α-cristobalite SiO₂(101) with 4.9 single Si-OH groups per nm², reaction O-SiH2(NEt2)* + OH → O-SiH(NEt2)(OH)* + H (ligand's substitution by a radical; following O-H* + SiH2(NEt2)2 → O-SiH2(NEt2)* + HNEt2; the grafted Si is bonded to one O of the surface), cell cross-section 1.63 nm² parallel to the surface by r²SCAN+rVV10 => length of the newly formed Si-O bond in the product 1.65 Å